| compound | symmetry | case | theory | remark | result |
|---|---|---|---|---|---|
| Ta(CO)2(ads) on nitrogen-terminated ε-TaN(10-11) | - | - | RPBE//rev-vdW-DF2 | the same calculation in rev-vdW-DF2 missed its lab check | reaction energy to form it from solid tantalum and gaseous CH4, H2O and H2 2.71 eV |
| solid Nb(C5H15N2Si)(NtBu)(NMe2)2 (C5H15N2Si has SMILES CN(C)[N-][Si](C)(C)C) | - | hypothetical P21/c molecular crystal with 8 formula units in the primitive cell, packing taken from the Ta analog | rev-vdW-DF2 | this method missed its lab check on differences between like compounds; this functional's sublimation energies depend on the pseudopotentials | static sublimation energy without vibrational contributions 114.4 kJ mol⁻¹; ΔH_subl at 298 K (est., static energy less 2RT) 109.4 kJ mol⁻¹; crystal dissociation energy into unrelaxed monomers 117.9 kJ mol⁻¹; ΔE_intra (crystal conformation → relaxed gas-phase conformation) -3.5 kJ mol⁻¹ |
| a-Al2O3 functionalized with OH at 7.2 groups/nm² | - | O atom (bonded to C and Si, and to Al of the surface) of intact adsorbed SiPh(OMe)3, θ = 0.45 nm⁻² | PBEsol ΔSCF on r²SCAN+rVV10 geometries | not checked against measurements; one small patch, and a learned potential made the glass; the surface is metastable, as it has a lower form | core-level O 1s binding-energy shift (relative to O bonded to C and Si in gaseous SiPh(OMe)3, 1.42 and 1.63 Å from its heavy neighbours) 0.92 eV |
| Zr interstitial in a-Ta50Si20N30 | - | relaxed from the largest voids, site-averaged | DFT-r2SCAN | not checked against measurements; a learned potential made the glass | E_sol (ref. bulk Zr) -0.57 eV |
| La2O3 | P-3m1, trigonal | A-type, tensile strain applied along [2-1-10], all other stresses kept at zero | DFT-PBEsol | not checked against measurements; in r2SCAN an instability sets in before the peak | engineering strain corresponding to the ideal tensile strength 25 % |
| a-In–Ga–Zn–O with cation ratio In:Ga:Zn = 1:4:1 | - | O atom (bonded to 2 Ga and 1 Zn; 3.68 Å from the defect) at an O vacancy (charge +2; the missing O was bonded to 2 Ga and 1 Zn; nearest metals Zn at 2.0 Å, Ga at 2.3 Å, Ga at 2.6 Å, In at 3.0 Å and Ga at 3.7 Å) | HSE06 on r²SCAN geometries | such values missed their lab check; a learned potential made the glass; includes a lasting rearrangement of the glass | C_Q(¹⁷O) 5.58 MHz |
| amorphous ternary oxide containing gallium and zinc in a mole ratio of 1 to 2 | - | Zn atom (bonded to 4 O; 3.33 Å from the defect) at an O vacancy (charge +2; the missing O was bonded to 3 Zn; nearest metals Zn at 2.1 Å, Zn at 2.7 Å, Zn at 2.7 Å, Ga at 3.2 Å and Zn at 3.3 Å) | DFT-r2SCAN | not checked against measurements; a learned potential made the glass; includes a lasting rearrangement of the glass; without the cell's charged background, about 0.2 eV higher per unit of positive charge; with the core hole its sign may differ | initial-state Zn 1s core-level binding energy shift relative to the Zn average in the defect-free film 0.08 eV; Zn 1s binding energy shift in the initial-state approximation, relative to the same atom without the defect 0.20 eV |
| AlN(0001) surface with three F atoms per four surface Al atoms | - | surface Al atom (bonded to 3 N and F; 1.8 Å below the adsorbate-free surface's top heavy atom) beside intact adsorbed EtSH, θ = 1.00 nm⁻² | r²SCAN on r²SCAN+rVV10 geometries | the slab has an unscreened polarization field; a bond of the surface opens | initial-state Bader charge of Al (no core hole) 2.42 e; final-state partial charge on Al from Bader analysis, including the charge of the core hole 2.69 e |
| decomposition of adsorbed SiH3OCH(CH2N(CH3)2)(CH3) to adsorbed SiH2OCH(CH2N(CH3)2)(CH3) and adsorbed H over Ni(111) | - | - | harmonic transition-state theory on optB88-vdW//rev-vdW-DF2 | the same calculation in rev-vdW-DF2 missed its lab check on barriers; the path may rise further; it probably has a faster way to split; only an estimate, as no saddle converged | log10 of the forward rate constant in s⁻¹ at 200 °C 9.7; log10 of the forward rate constant in s⁻¹ at 300 °C 10.1; log10 of the forward rate constant in s⁻¹ at 400 °C 10.4; log10 of the backward rate constant in site⁻¹ s⁻¹ at 300 °C and unit coverages -3.1; log10 of the fraction of gas-phase collisions with the surface that lead to reaction at 300 °C 0.0 |
| OH-terminated α-cristobalite SiO2(101) bearing 4.9 single Si–OH groups per square nanometer | - | N atom (in C6H18HfN3; bonded to 2 C and Hf; one of 2 alike) of the adsorbed product of the step O-Hf(NEtMe)3* + NH3 → O-Hf(NH2)(NEtMe)2* + HNEtMe (earlier: Hf(NEtMe)4 binds at O-H and loses NEtMe as HNEtMe), θ = 0.61 nm⁻² | PBEsol ΔSCF on r²SCAN+rVV10 geometries | not checked against measurements; the product may have lower forms | E_B(N 1s) − E_B(N 1s of N bonded to 2 C and one Hf in gaseous TEMAH) 0.10 eV |
| amorphous In-Zn oxide (In:Zn = 1:1) | - | In atom (bonded to 5 O; to 6 O without the defect; 2.85 Å from the defect) at an O vacancy holding two H (charge 0; as two H on metals; the missing O was bonded to 3 In and 1 Zn; nearest metals Zn at 1.9 Å, In at 2.1 Å, In at 2.2 Å, In at 2.8 Å and In at 3.0 Å) | LAK on r²SCAN geometries | such values missed their lab check, which had only other elements; a learned potential made the glass | ¹¹⁵In nuclear quadrupole coupling constant (C_Q) 141 MHz |
| aqueous-phase hydrolysis of the Si-O linkage by H3O⁺ in the SiF3-OSiH3 cluster representing SiO2 | - | no further explicit waters, etchant at 1 mol/L, associative path | DLPNO-CCSD(T)/CBS//B3LYP-D4 plus ωB97M-V/SMD solvation | this method missed its lab check; with so few waters the barrier may be far off | largest free energy barrier at 25 °C measured from the reactants or any preceding minimum 115.1 kJ mol⁻¹; log10 of the per-bond transition state theory rate in s⁻¹ at 25 °C in 1 M etchant -7.4 |